When the titanium selenide Ti13Se24 in P-1 is calculated with r²SCAN, the 3d orbital population per Ti atom (occupied states) is 2.7, the centroid of the occupied Ti 3d PDOS (E_F = 0) is -3.06 eV, the 4p orbital population per Se atom (occupied states) is 4.5 and the centroid of the occupied Se 4p PDOS (E_F = 0) is -3.28 eV.
When CuFeBr3Cl in P1 is calculated with r2SCAN+U+rVV10, the 3p orbital population per Cl atom (occupied states) is 5.5 and the occupied Cl 3p band centre relative to the VBM is -3.55 eV.
We ran r²SCAN on intermetallic SrMgZnAl2 in Imm2 and found that its 3d orbital population per Zn atom (occupied states) is 10, its centroid of the occupied Zn 3d PDOS (E_F = 0) is -7.36 eV, its 3p orbital population per Al atom (occupied states) is 3.0 and its centroid of the occupied Al 3p PDOS (E_F = 0) is -2.18 eV.
When Ba2In2Al in C2/m is calculated with r²SCAN, the 5p orbital population per Ba atom (occupied states) is 6.0, the centroid of the occupied Ba 5p PDOS (E_F = 0) is -14.05 eV, the 5s orbital population per In atom (occupied states) is 1.4, the centroid of the occupied In 5s PDOS (E_F = 0) is -5.14 eV, the 5p orbital population per In atom (occupied states) is 2.6 and the centroid of the occupied In 5p PDOS (E_F = 0) is -1.55 eV.